Calculations on orthorhombic PbHfO3 in Amm2, No. 38 with r²SCAN yield a unit-cell parameter a of 4.110 Å, a cell length b of 5.827 Å, a c of 5.923 Å, a theoretical density of 10.15 g/cm^3, a nearest-neighbor distance averaged over all atoms of 2.101 Å and a mean Hf–neighbor distance (6 nearest neighbors) of 2.080 Å.

Calculations on As substituting for S (site 2 of 2) in Hf2SSeTe2 in Cm (1 in 4) with PBE+D3(BJ) yield a unit-cell parameter a of 26.25 Å, a cell length b of 3.765 Å, a c of 6.517 Å, a ⟨d⟩ from the doped site to its 3 NNs of 2.628 Å and a change in average atomic volume of -0.260 %.